Within SOGGA11, a neutral Fe vacancy in MoFeRhNi (I-4m2) (36-atom cell, from the pure elements) (remark: doubtful: it includes the strain energy of another functional's geometry) is found to have an E_f of 1.1 eV.